compound	symmetry	method	result
monoclinic LaAu11Al	C2/m	r²SCAN	density of states at the Fermi level 0.28 per eV per atom
tetragonal NiPd4Cu	P4/mmm	r²SCAN	d ln μ/d ln V of the magnetic moment μ 0.20; bulk modulus B 182 GPa
orthorhombic Cs2LiLuSb2	Ibam	r²SCAN+rVV10	computed smallest direct gap including spin–orbit coupling (SOC) 1.50 eV
orthorhombic La2CrN3	Immm	r²SCAN	average Bader volume per La atom 18.7 Å³; average Bader volume per Cr atom 12.2 Å³; average Bader volume per N atom 14.0 Å³
Y3RhIr2In3	P-62m	r²SCAN	real dielectric function ε_1(633 nm) 0.04; optical dielectric constant (imaginary part, 633 nm) 13
K4CdBr6	R-3c	r²SCAN+rVV10	avg. Bader charge (K) 0.85 e; avg. Bader charge (Cd) 1.06 e; avg. Bader charge (Br) -0.74 e
trigonal Rb3Ag2NiF9	P-3m1	r²SCAN	average on-site plus induced spin moment μ_s per Ag 0.78 μB; average on-site plus induced spin moment μ_s per Ni 1.56 μB
tetragonal ScPtAu2	P4mm	r²SCAN	interband ε_2 at 0.5 eV 0.31; interband ε_2 at 0.75 eV 5.8; interband ε_2 at 1 eV 12; interband ε_2 at 1.25 eV 16; interband ε_2 at 1.5 eV 15; interband ε_2 at 2 eV 16
LiAg2MnCl6	P1	r²SCAN+U	magnetization 0.20 T
TiCuZnSn	Pmmm	r²SCAN	average Bader volume per Ti atom 11.2 Å³; average Bader volume per Cu atom 15.3 Å³; average Bader volume per Zn atom 15.4 Å³; average Bader volume per Sn atom 21.6 Å³
orthorhombic CaRu2B6	Immm	r²SCAN	ΔE_f -0.35 eV per atom
BaSb2	P21/m	r²SCAN+rVV10	Ba 5d PDOS at E_F (states/eV/Ba atom) 0.039; Sb 5s PDOS at E_F (states/eV/Sb atom) 0.010; Sb 5p PDOS at E_F (states/eV/Sb atom) 0.076